[r2SCAN+rVV10 shifted to the HSE06 gap] C24H26Cd2N4O10 [P-1, No. 2]: lowest photon energy with direct absorption coefficient α_dir ≥ 1 μm⁻¹ = 4.60 eV, calculated absorption edge offset above E_g = 0.03 eV, lowest photon energy with direct absorption coefficient α_dir ≥ 10 μm⁻¹ = 4.68 eV, linear absorption coefficient (direct transitions, 589 nm) = 0.00 per μm, ideal solar conversion efficiency of a 0.5 micron thick PV cell without phonon-assisted absorption = 0.0 %
[r2SCAN shifted to the HSE06 gap] Er3NiGaS7 [P63] (remark: 4f levels left out): lowest photon energy with direct absorption coefficient α_dir ≥ 1 μm⁻¹ = 2.96 eV, calculated absorption edge offset above E_g = 0.12 eV, lowest photon energy with direct absorption coefficient α_dir ≥ 10 μm⁻¹ = 3.06 eV, linear absorption coefficient (direct transitions, 589 nm) = 0.00 per μm, ideal solar conversion efficiency of a 0.5 micron thick PV cell without phonon-assisted absorption = 4.8 %
[r2SCAN shifted to the HSE06 gap] Li2ZrTeO6 [R3]: lowest photon energy with direct absorption coefficient α_dir ≥ 1 μm⁻¹ = 5.25 eV, calculated absorption edge offset above E_g = 0.39 eV, lowest photon energy with direct absorption coefficient α_dir ≥ 10 μm⁻¹ = 5.57 eV, linear absorption coefficient (direct transitions, 589 nm) = 0.00 per μm, ideal solar conversion efficiency of a 0.5 micron thick PV cell without phonon-assisted absorption = 0.0 %
[r2SCAN+rVV10 shifted to the HSE06 gap] Ga2PaBr6 [R-3]: lowest photon energy with direct absorption coefficient α_dir ≥ 1 μm⁻¹ = 4.10 eV, calculated absorption edge offset above E_g = 1.01 eV, lowest photon energy with direct absorption coefficient α_dir ≥ 10 μm⁻¹ = 5.33 eV, linear absorption coefficient (direct transitions, 589 nm) = 0.00 per μm, ideal solar conversion efficiency of a 0.5 micron thick PV cell without phonon-assisted absorption = 0.4 %
[r2SCAN shifted to the HSE06 gap] AlCaSiN3 [P2_1, No. 4]: lowest photon energy with direct absorption coefficient α_dir ≥ 1 μm⁻¹ = 5.21 eV, calculated absorption edge offset above E_g = 0.47 eV, lowest photon energy with direct absorption coefficient α_dir ≥ 10 μm⁻¹ = 5.84 eV, linear absorption coefficient (direct transitions, 589 nm) = 0.00 per μm, ideal solar conversion efficiency of a 0.5 micron thick PV cell without phonon-assisted absorption = 0.0 %
[r2SCAN+U shifted to the HSE06 gap] FeLaBa2O5 [P2_1/c, No. 14]: lowest photon energy with direct absorption coefficient α_dir ≥ 1 μm⁻¹ = 4.58 eV, calculated absorption edge offset above E_g = 0.18 eV, lowest photon energy with direct absorption coefficient α_dir ≥ 10 μm⁻¹ = 5.05 eV, linear absorption coefficient (direct transitions, 589 nm) = 0.00 per μm, ideal solar conversion efficiency of a 0.5 micron thick PV cell without phonon-assisted absorption = 0.0 %
[r2SCAN shifted to the HSE06 gap] Pa2AlMnO8 [C2/m, No. 12]: lowest photon energy with direct absorption coefficient α_dir ≥ 1 μm⁻¹ = 3.54 eV, calculated absorption edge offset above E_g = 0.20 eV, lowest photon energy with direct absorption coefficient α_dir ≥ 10 μm⁻¹ = 4.60 eV, linear absorption coefficient (direct transitions, 589 nm) = 0.00 per μm, ideal solar conversion efficiency of a 0.5 micron thick PV cell without phonon-assisted absorption = 1.0 %
[r2SCAN+rVV10 shifted to the HSE06 gap] SiS2 [P2_1/c, No. 14]: lowest photon energy with direct absorption coefficient α_dir ≥ 1 μm⁻¹ = 4.42 eV, calculated absorption edge offset above E_g = 0.30 eV, lowest photon energy with direct absorption coefficient α_dir ≥ 10 μm⁻¹ = 4.86 eV, linear absorption coefficient (direct transitions, 589 nm) = 0.00 per μm, ideal solar conversion efficiency of a 0.5 micron thick PV cell without phonon-assisted absorption = 0.0 %
[r2SCAN+rVV10 shifted to the HSE06 gap] PaCs2OI5 [I4mm, No. 107]: lowest photon energy with direct absorption coefficient α_dir ≥ 1 μm⁻¹ = 3.52 eV, calculated absorption edge offset above E_g = 0.16 eV, lowest photon energy with direct absorption coefficient α_dir ≥ 10 μm⁻¹ = 3.78 eV, linear absorption coefficient (direct transitions, 589 nm) = 0.00 per μm, ideal solar conversion efficiency of a 0.5 micron thick PV cell without phonon-assisted absorption = 1.2 %
[r2SCAN+U+rVV10 shifted to the HSE06 gap] CoSiF6·6H2O [P-1, No. 2]: lowest photon energy with direct absorption coefficient α_dir ≥ 1 μm⁻¹ = 6.90 eV, calculated absorption edge offset above E_g = 1.79 eV, lowest photon energy with direct absorption coefficient α_dir ≥ 10 μm⁻¹ = 8.26 eV, linear absorption coefficient (direct transitions, 589 nm) = 0.00 per μm, ideal solar conversion efficiency of a 0.5 micron thick PV cell without phonon-assisted absorption = 0.0 %
[r2SCAN+rVV10 shifted to the HSE06 gap] C15H10N4O2 [P-1, No. 2]: lowest photon energy with direct absorption coefficient α_dir ≥ 1 μm⁻¹ = 3.86 eV, calculated absorption edge offset above E_g = 0.53 eV, lowest photon energy with direct absorption coefficient α_dir ≥ 10 μm⁻¹ = 4.26 eV, linear absorption coefficient (direct transitions, 589 nm) = 0.00 per μm, ideal solar conversion efficiency of a 0.5 micron thick PV cell without phonon-assisted absorption = 0.6 %
[r2SCAN shifted to the HSE06 gap] Ac2LaRb3O6 [C2/m, No. 12]: lowest photon energy with direct absorption coefficient α_dir ≥ 1 μm⁻¹ = 4.76 eV, calculated absorption edge offset above E_g = 0.26 eV, lowest photon energy with direct absorption coefficient α_dir ≥ 10 μm⁻¹ = 5.27 eV, linear absorption coefficient (direct transitions, 589 nm) = 0.00 per μm, ideal solar conversion efficiency of a 0.5 micron thick PV cell without phonon-assisted absorption = 0.0 %
[r2SCAN+rVV10 shifted to the HSE06 gap] BeH2Br2 [C2/c, No. 15]: lowest photon energy with direct absorption coefficient α_dir ≥ 1 μm⁻¹ = 6.20 eV, calculated absorption edge offset above E_g = 0.68 eV, lowest photon energy with direct absorption coefficient α_dir ≥ 10 μm⁻¹ = 7.65 eV, linear absorption coefficient (direct transitions, 589 nm) = 0.00 per μm, ideal solar conversion efficiency of a 0.5 micron thick PV cell without phonon-assisted absorption = 0.0 %
[r2SCAN+rVV10 shifted to the HSE06 gap] C7H6BrN3O [P-1, No. 2]: lowest photon energy with direct absorption coefficient α_dir ≥ 1 μm⁻¹ = 3.91 eV, calculated absorption edge offset above E_g = 0.06 eV, lowest photon energy with direct absorption coefficient α_dir ≥ 10 μm⁻¹ = 4.01 eV, linear absorption coefficient (direct transitions, 589 nm) = 0.00 per μm, ideal solar conversion efficiency of a 0.5 micron thick PV cell without phonon-assisted absorption = 0.1 %
[r2SCAN shifted to the HSE06 gap] RbNdTa2O7 [P4/mmm] (remark: 4f levels left out): lowest photon energy with direct absorption coefficient α_dir ≥ 1 μm⁻¹ = 4.89 eV, calculated absorption edge offset above E_g = 1.21 eV, lowest photon energy with direct absorption coefficient α_dir ≥ 10 μm⁻¹ = 5.75 eV, linear absorption coefficient (direct transitions, 589 nm) = 0.00 per μm, ideal solar conversion efficiency of a 0.5 micron thick PV cell without phonon-assisted absorption = 0.0 %
[r2SCAN shifted to the HSE06 gap] VUTlO6 [C2, No. 5]: lowest photon energy with direct absorption coefficient α_dir ≥ 1 μm⁻¹ = 3.94 eV, calculated absorption edge offset above E_g = 0.06 eV, lowest photon energy with direct absorption coefficient α_dir ≥ 10 μm⁻¹ = 4.60 eV, linear absorption coefficient (direct transitions, 589 nm) = 0.00 per μm, ideal solar conversion efficiency of a 0.5 micron thick PV cell without phonon-assisted absorption = 0.1 %